Relaxed structures from a DFT study of interstitial V at the 30° Shockley partial in Si (Fd-3m)

They can include metastable forms and reference structures, such as a clean host or a free molecule. Learned potentials proposed many of the starting structures, and made any amorphous part.

The defect in the dipole's cell (Si576V, net moment 5 μB), relaxed in r2SCAN:
577
Lattice="20.5541 -18.8822 0.9265 19.5229 18.8822 -0.7957 0 0 15.3992" pbc="T T T"
Si 12 9.013 -0.334
Si 27.567 9.826 -0.263
Si 16.5 5.889 -0.151
Si 25.383 6.672 -0.176
Si 25.362 9.02 -0.184
Si 14.23 9.815 -0.198
Si 14.246 12.186 -0.177
Si 16.551 3.532 -0.086
Si 23.227 3.531 -0.075
Si 23.173 5.883 -0.126
Si 18.725 6.668 -0.123
Si 18.706 9.024 -0.137
Si 20.93 9.807 -0.133
Si 20.938 12.163 -0.103
Si 23.158 12.949 -0.129
Si 16.497 12.952 -0.11
Si 23.194 15.305 -0.062
Si 21.019 2.741 -0.049
Si 16.567 15.309 -0.045
Si 18.807 16.107 -0.012
Si 12.38 -0.412 0.14
Si 18.915 -0.398 0.08
Si 14.552 0.387 0.067
Si 21.12 0.387 0.058
Si 25.756 -2.745 0.244
Si 30.29 -3.393 0.304
Si 12.423 -2.779 0.266
Si 28.078 -6.659 0.396
Si 10.288 -6.035 0.437
Si 10.284 -3.727 0.438
Si 30.304 -5.845 0.475
Si 8.048 -6.725 0.557
Si 5.878 -2.774 0.673
Si 32.608 -2.678 0.797
Si 5.951 -0.393 0.851
Si 3.787 0.407 0.943
Si 39.553 -0.407 1.07
Si 37.363 0.401 1.122
Si 4.062 2.761 1.164
Si 6.329 3.524 1.244
Si 32.834 -0.364 1.298
Si 6.371 5.886 1.318
Si 33.118 3.61 1.438
Si 33.134 5.949 1.482
Si 8.619 6.631 1.517
Si 28.701 6.719 1.609
Si 28.688 9.056 1.632
Si 10.873 9.749 1.583
Si 9.186 -0.625 1.718
Si 10.95 2.692 1.68
Si 30.909 2.876 1.654
Si 13.138 5.875 1.68
Si 26.506 5.897 1.736
Si 15.356 9.031 1.738
Si 24.351 2.745 1.849
Si 13.175 3.512 1.761
Si 26.549 3.544 1.784
Si 19.843 5.881 1.81
Si 15.367 6.669 1.759
Si 22.06 6.664 1.8
Si 22.038 9.017 1.788
Si 17.589 9.81 1.785
Si 24.253 9.8 1.751
Si 24.253 12.148 1.777
Si 17.606 12.17 1.816
Si 19.836 12.953 1.832
Si 28.851 -0.388 1.928
Si 24.48 0.391 1.933
Si 17.68 2.744 1.862
Si 19.897 3.526 1.866
Si 19.89 15.311 1.906
Si 22.114 16.107 1.887
Si 15.598 -0.401 2.041
Si 22.274 -0.4 1.973
Si 11.247 0.366 2.037
Si 17.802 0.391 2.002
Si 17.965 -16.112 2.099
Si 20.191 -15.318 2.08
Si 20.177 -3.535 2.11
Si 15.726 -2.755 2.127
Si 22.394 -2.753 2.113
Si 20.24 -12.961 2.152
Si 15.823 -12.156 2.206
Si 22.47 -12.178 2.167
Si 15.822 -9.807 2.231
Si 22.487 -9.818 2.195
Si 18.038 -9.025 2.192
Si 24.72 -9.04 2.241
Si 18.016 -6.673 2.179
Si 24.708 -6.678 2.218
Si 13.57 -5.905 2.243
Si 20.233 -5.89 2.167
Si 13.527 -3.552 2.193
Si 26.914 -3.53 2.203
Si 26.939 -5.89 2.294
Si 9.17 -2.884 2.329
Si 29.138 -2.713 2.278
Si 30.899 0.617 2.27
Si 29.18 -9.872 2.398
Si 11.388 -9.064 2.35
Si 11.375 -6.726 2.373
V 31.38 -4.337 2.357
Si 31.443 -6.8 2.454
Si 6.942 -5.956 2.502
Si 6.961 -3.618 2.548
Si 33.681 -5.901 2.663
Si 7.256 0.364 2.699
Si 33.801 -3.493 2.77
Si 36.056 -2.767 2.827
Si 2.717 -0.407 2.862
Si 0.527 0.4 2.915
Si 36.298 -0.409 3.046
Si 34.135 0.394 3.145
Si 7.477 2.704 3.152
Si 34.205 2.772 3.315
Si 32.028 6.718 3.426
Si 9.747 3.428 3.537
Si 29.793 3.719 3.543
Si 9.752 5.818 3.478
Si 29.788 6.027 3.545
Si 12.002 9.007 3.549
Si 11.991 6.631 3.584
Si 14.23 9.819 3.649
Si 27.582 9.811 3.586
Si 14.319 2.734 3.728
Si 27.656 2.765 3.707
Si 16.494 5.884 3.7
Si 23.183 5.882 3.722
Si 18.721 6.666 3.727
Si 25.393 6.674 3.67
Si 18.706 9.023 3.712
Si 25.368 9.024 3.665
Si 20.93 9.808 3.716
Si 14.243 12.196 3.676
Si 20.945 12.165 3.745
Si 16.492 12.956 3.742
Si 23.167 12.951 3.718
Si 27.703 0.394 3.823
Si 21.027 2.742 3.799
Si 16.544 3.526 3.766
Si 23.236 3.528 3.772
Si 16.562 15.313 3.835
Si 23.216 15.309 3.783
Si 18.799 16.109 3.848
Si 18.957 -0.395 3.917
Si 25.528 -0.399 3.905
Si 14.44 0.384 3.948
Si 21.162 0.389 3.895
Si 21.276 -16.114 3.998
Si 16.888 -15.309 4.049
Si 23.518 -15.322 4.023
Si 19.056 -2.749 4.024
Si 12.226 -0.43 4.047
Si 16.92 -12.954 4.113
Si 23.575 -12.962 4.096
Si 19.139 -12.17 4.086
Si 19.146 -9.814 4.114
Si 21.37 -9.032 4.117
Si 21.351 -6.676 4.101
Si 16.903 -5.892 4.105
Si 23.576 -5.897 4.127
Si 16.849 -3.54 4.051
Si 23.527 -3.541 4.058
Si 12.415 -2.775 4.123
Si 25.748 -2.746 4.089
Si 25.818 -12.189 4.16
Si 12.509 -9.833 4.246
Si 25.843 -9.82 4.181
Si 14.713 -9.028 4.165
Si 14.693 -6.679 4.156
Si 28.094 -6.66 4.241
Si 28.084 -9.041 4.298
Si 10.244 -5.915 4.294
Si 10.225 -3.554 4.301
Si 8.045 -6.725 4.409
Si 30.334 -5.858 4.356
Si 30.345 -3.406 4.38
Si 5.919 -2.792 4.516
Si 6.132 -0.43 4.638
Si 32.651 -2.709 4.696
Si 3.925 0.391 4.747
Si 30.94 0.616 4.723
Si 32.996 -0.381 5.047
Si 39.497 -0.405 4.963
Si 37.306 0.401 5.031
Si 4.083 2.756 5.003
Si 6.346 3.519 5.077
Si 6.385 5.887 5.16
Si 33.135 3.617 5.261
Si 33.14 5.954 5.328
Si 30.933 2.869 5.376
Si 8.631 6.645 5.363
Si 10.877 9.838 5.432
Si 10.923 2.677 5.546
Si 13.13 5.86 5.539
Si 28.697 6.723 5.507
Si 28.687 9.059 5.506
Si 13.161 3.494 5.619
Si 26.544 3.544 5.632
Si 26.501 5.898 5.592
Si 15.361 6.662 5.608
Si 22.062 6.664 5.645
Si 15.355 9.027 5.584
Si 22.037 9.016 5.636
Si 17.589 9.805 5.634
Si 24.252 9.798 5.6
Si 24.249 12.146 5.631
Si 28.984 -0.344 5.689
Si 17.685 2.745 5.707
Si 24.346 2.745 5.706
Si 19.9 3.528 5.712
Si 19.845 5.882 5.657
Si 17.609 12.164 5.661
Si 19.84 12.952 5.678
Si 22.127 16.107 5.729
Si 15.633 -0.402 5.845
Si 17.828 0.393 5.822
Si 24.446 0.391 5.826
Si 19.901 15.309 5.751
Si 20.185 -15.316 5.939
Si 22.249 -0.402 5.851
Si 17.957 -16.111 5.96
Si 20.237 -12.959 6.005
Si 22.466 -12.173 6.021
Si 22.487 -9.813 6.046
Si 18.039 -9.024 6.044
Si 18.014 -6.672 6.032
Si 20.231 -5.89 6.02
Si 13.533 -3.556 6.04
Si 20.175 -3.536 5.961
Si 15.73 -2.755 5.968
Si 22.392 -2.754 5.964
Si 11.09 0.346 5.988
Si 15.827 -12.152 6.052
Si 15.823 -9.804 6.081
Si 24.721 -9.034 6.093
Si 24.715 -6.671 6.067
Si 13.575 -5.908 6.085
Si 26.951 -5.882 6.14
Si 26.899 -3.515 6.056
Si 29.203 -9.854 6.249
Si 11.388 -9.067 6.175
Si 11.379 -6.731 6.173
Si 29.121 -2.668 6.177
Si 31.458 -6.66 6.313
Si 9.144 -2.874 6.307
Si 6.936 -5.959 6.356
Si 6.944 -3.622 6.427
Si 33.697 -5.891 6.527
Si 33.751 -3.525 6.62
Si 36.008 -2.76 6.691
Si 2.78 -0.405 6.66
Si 0.588 0.4 6.727
Si 7.092 0.393 6.652
Si 36.158 -0.395 6.942
Si 9.142 -0.622 6.963
Si 7.448 2.723 7.022
Si 33.954 0.434 7.057
Si 34.162 2.793 7.174
Si 9.746 5.829 7.331
Si 32.03 6.719 7.275
Si 9.733 3.441 7.393
Si 29.85 3.549 7.38
Si 29.831 5.909 7.388
Si 11.985 6.646 7.43
Si 11.994 9.026 7.383
Si 27.567 9.825 7.436
Si 16.5 5.889 7.548
Si 25.382 6.672 7.52
Si 25.362 9.02 7.514
Si 14.233 9.81 7.499
Si 14.261 12.178 7.524
Si 27.845 0.428 7.631
Si 14.334 2.732 7.575
Si 21.019 2.741 7.65
Si 27.659 2.772 7.555
Si 16.551 3.532 7.614
Si 23.226 3.531 7.623
Si 23.172 5.883 7.573
Si 18.726 6.667 7.576
Si 18.707 9.024 7.563
Si 20.931 9.806 7.567
Si 20.939 12.163 7.597
Si 23.159 12.949 7.57
Si 16.503 12.953 7.588
Si 23.197 15.305 7.639
Si 25.635 -0.393 7.726
Si 16.568 15.313 7.669
Si 18.808 16.107 7.691
Si 21.291 -16.114 7.842
Si 12.381 -0.413 7.84
Si 18.914 -0.397 7.778
Si 14.553 0.386 7.767
Si 21.119 0.387 7.755
Si 16.865 -15.312 7.904
Si 23.531 -15.323 7.863
Si 23.582 -12.963 7.939
Si 19.133 -12.171 7.938
Si 21.355 -6.674 7.95
Si 16.839 -3.538 7.902
Si 23.526 -3.535 7.908
Si 19.046 -2.75 7.874
Si 25.75 -2.744 7.946
Si 16.91 -12.955 7.965
Si 25.824 -12.193 8.005
Si 19.146 -9.815 7.964
Si 25.845 -9.824 8.028
Si 14.707 -9.032 8.016
Si 21.37 -9.031 7.968
Si 14.682 -6.682 8.009
Si 16.893 -5.891 7.956
Si 23.581 -5.893 7.975
Si 12.423 -2.779 7.966
Si 12.493 -9.817 8.096
Si 28.084 -9.041 8.145
Si 28.089 -6.659 8.097
Si 10.288 -6.035 8.136
Si 10.285 -3.727 8.137
Si 30.324 -5.837 8.195
Si 30.334 -3.445 8.15
Si 8.048 -6.726 8.257
Si 5.88 -2.774 8.374
Si 32.603 -2.71 8.534
Si 5.953 -0.393 8.551
Si 3.789 0.409 8.644
Si 39.554 -0.407 8.772
Si 37.364 0.4 8.826
Si 4.065 2.764 8.864
Si 6.333 3.53 8.943
Si 32.823 -0.37 8.988
Si 6.377 5.894 9.018
Si 33.116 3.614 9.139
Si 33.133 5.951 9.183
Si 8.626 6.647 9.217
Si 28.7 6.72 9.309
Si 28.688 9.058 9.332
Si 10.876 9.84 9.278
Si 9.187 -0.625 9.418
Si 10.951 2.693 9.38
Si 30.907 2.879 9.351
Si 13.138 5.876 9.38
Si 26.503 5.903 9.435
Si 15.357 9.03 9.437
Si 24.348 2.748 9.548
Si 13.175 3.513 9.461
Si 26.544 3.552 9.482
Si 19.843 5.881 9.51
Si 15.368 6.668 9.458
Si 22.06 6.664 9.499
Si 22.038 9.017 9.488
Si 17.59 9.809 9.485
Si 24.254 9.799 9.45
Si 24.254 12.148 9.477
Si 17.608 12.169 9.516
Si 19.838 12.953 9.532
Si 28.83 -0.372 9.636
Si 24.474 0.394 9.631
Si 17.681 2.744 9.561
Si 19.898 3.526 9.565
Si 19.892 15.31 9.606
Si 22.117 16.107 9.587
Si 15.599 -0.403 9.741
Si 22.27 -0.399 9.671
Si 11.247 0.367 9.737
Si 17.803 0.391 9.701
Si 17.966 -16.113 9.8
Si 20.191 -15.318 9.781
Si 20.171 -3.535 9.807
Si 15.726 -2.755 9.827
Si 22.385 -2.752 9.809
Si 20.24 -12.961 9.852
Si 15.822 -12.155 9.906
Si 22.47 -12.178 9.867
Si 15.822 -9.807 9.93
Si 22.487 -9.818 9.895
Si 18.038 -9.025 9.892
Si 24.719 -9.04 9.941
Si 18.015 -6.673 9.878
Si 24.707 -6.677 9.917
Si 13.571 -5.905 9.943
Si 20.231 -5.89 9.866
Si 13.528 -3.553 9.892
Si 26.898 -3.526 9.909
Si 11.388 -9.063 10.05
Si 26.939 -5.889 9.994
Si 9.171 -2.885 10.029
Si 29.121 -2.7 9.995
Si 30.891 0.619 9.961
Si 29.201 -9.852 10.099
Si 11.375 -6.726 10.072
Si 31.449 -6.659 10.157
Si 6.942 -5.957 10.201
Si 6.963 -3.618 10.248
Si 33.698 -5.902 10.362
Si 33.742 -3.537 10.443
Si 7.258 0.365 10.399
Si 36.013 -2.772 10.523
Si 2.718 -0.406 10.562
Si 0.528 0.4 10.616
Si 36.289 -0.417 10.743
Si 34.124 0.384 10.839
Si 7.478 2.706 10.851
Si 34.199 2.766 11.013
Si 32.027 6.72 11.127
Si 9.748 3.432 11.235
Si 29.791 3.72 11.243
Si 9.753 5.823 11.176
Si 29.787 6.028 11.245
Si 11.993 9.028 11.231
Si 11.989 6.647 11.276
Si 27.582 9.811 11.286
Si 14.32 2.732 11.426
Si 27.649 2.779 11.406
Si 16.495 5.885 11.4
Si 23.182 5.883 11.422
Si 18.721 6.665 11.427
Si 25.393 6.676 11.371
Si 18.706 9.023 11.412
Si 25.368 9.025 11.365
Si 14.23 9.815 11.35
Si 20.93 9.807 11.416
Si 14.251 12.185 11.376
Si 20.945 12.164 11.445
Si 16.494 12.955 11.443
Si 23.167 12.95 11.418
Si 27.687 0.415 11.523
Si 21.027 2.742 11.499
Si 16.544 3.526 11.466
Si 23.235 3.529 11.473
Si 16.55 15.315 11.521
Si 23.218 15.308 11.483
Si 18.79 16.107 11.543
Si 18.957 -0.395 11.617
Si 25.518 -0.395 11.603
Si 14.441 0.383 11.647
Si 21.161 0.389 11.596
Si 21.277 -16.115 11.698
Si 16.883 -15.313 11.748
Si 23.519 -15.321 11.722
Si 19.055 -2.749 11.724
Si 12.227 -0.43 11.747
Si 16.917 -12.957 11.813
Si 23.576 -12.962 11.795
Si 19.137 -12.172 11.785
Si 19.145 -9.815 11.814
Si 21.368 -9.033 11.816
Si 21.347 -6.677 11.8
Si 16.903 -5.892 11.804
Si 23.571 -5.898 11.825
Si 16.848 -3.54 11.752
Si 23.511 -3.542 11.753
Si 12.416 -2.775 11.823
Si 25.724 -2.744 11.785
Si 25.818 -12.188 11.86
Si 12.508 -9.832 11.946
Si 25.843 -9.82 11.88
Si 14.713 -9.027 11.865
Si 14.693 -6.679 11.856
Si 28.09 -6.66 11.945
Si 28.083 -9.04 11.995
Si 10.245 -5.915 11.994
Si 30.327 -5.84 12.043
Si 10.226 -3.554 12.001
Si 30.343 -3.453 11.974
Si 8.046 -6.725 12.109
Si 5.92 -2.792 12.215
Si 6.133 -0.43 12.337
Si 32.624 -2.732 12.365
Si 3.925 0.391 12.447
Si 30.934 0.614 12.415
Si 32.981 -0.403 12.736
Si 39.493 -0.407 12.66
Si 37.301 0.397 12.726
Si 4.084 2.755 12.703
Si 6.346 3.518 12.777
Si 6.385 5.887 12.859
Si 33.133 3.615 12.958
Si 33.14 5.952 13.027
Si 30.932 2.866 13.073
Si 8.631 6.645 13.061
Si 10.874 9.84 13.126
Si 10.923 2.678 13.244
Si 13.129 5.862 13.229
Si 28.697 6.723 13.208
Si 28.688 9.059 13.207
Si 13.16 3.495 13.313
Si 26.542 3.549 13.336
Si 26.5 5.901 13.294
Si 15.36 6.662 13.309
Si 22.062 6.664 13.346
Si 15.353 9.027 13.287
Si 22.037 9.016 13.337
Si 17.588 9.805 13.334
Si 24.252 9.798 13.301
Si 24.249 12.146 13.331
Si 28.972 -0.337 13.373
Si 17.685 2.745 13.408
Si 24.345 2.746 13.407
Si 19.901 3.528 13.413
Si 19.845 5.882 13.357
Si 17.607 12.164 13.362
Si 19.838 12.951 13.378
Si 19.896 15.309 13.446
Si 22.124 16.106 13.426
Si 15.633 -0.402 13.545
Si 17.828 0.393 13.522
Si 24.444 0.392 13.529
Si 20.182 -15.318 13.637
Si 22.248 -0.401 13.552
Si 17.954 -16.115 13.658
Si 20.235 -12.961 13.704
Si 22.465 -12.174 13.72
Si 22.485 -9.815 13.745
Si 18.039 -9.025 13.744
Si 18.014 -6.673 13.733
Si 20.23 -5.891 13.72
Si 13.534 -3.556 13.741
Si 20.174 -3.536 13.662
Si 26.881 -3.517 13.74
Si 15.731 -2.755 13.669
Si 22.389 -2.754 13.666
Si 11.09 0.347 13.687
Si 15.826 -12.153 13.751
Si 15.823 -9.805 13.781
Si 24.718 -9.035 13.792
Si 24.709 -6.672 13.764
Si 13.576 -5.908 13.785
Si 26.941 -5.882 13.837
Si 29.095 -2.673 13.769
Si 29.201 -9.855 13.947
Si 11.388 -9.066 13.876
Si 11.379 -6.73 13.873
Si 31.447 -6.657 14.009
Si 9.144 -2.874 14.007
Si 6.936 -5.959 14.056
Si 6.944 -3.622 14.127
Si 33.688 -5.896 14.22
Si 33.737 -3.53 14.3
Si 35.999 -2.762 14.38
Si 2.778 -0.406 14.358
Si 0.586 0.398 14.424
Si 7.091 0.392 14.352
Si 36.155 -0.398 14.637
Si 9.142 -0.622 14.662
Si 33.947 0.423 14.748
Si 7.448 2.722 14.721
Si 34.159 2.785 14.869
Si 9.744 5.825 15.028
Si 32.031 6.718 14.974
Si 9.732 3.438 15.091
Si 29.853 3.545 15.08
Si 29.832 5.906 15.087
Si 11.986 6.635 15.124
Si 27.852 0.421 15.328
Si 14.332 2.734 15.273
Si 27.662 2.766 15.253
Si 25.639 -0.395 15.425
Si 21.289 -16.115 15.541
Si 16.862 -15.316 15.601
Si 23.529 -15.325 15.562
Si 23.58 -12.965 15.638
Si 19.132 -12.173 15.637
Si 21.355 -6.674 15.65
Si 16.84 -3.538 15.603
Si 23.53 -3.535 15.608
Si 19.048 -2.751 15.576
Si 16.909 -12.958 15.664
Si 25.823 -12.195 15.704
Si 19.146 -9.816 15.664
Si 25.844 -9.826 15.727
Si 14.708 -9.032 15.716
Si 21.37 -9.032 15.667
Si 14.682 -6.683 15.709
Si 16.893 -5.891 15.656
Si 23.581 -5.893 15.676
Si 12.494 -9.818 15.796
Si 28.082 -9.043 15.842
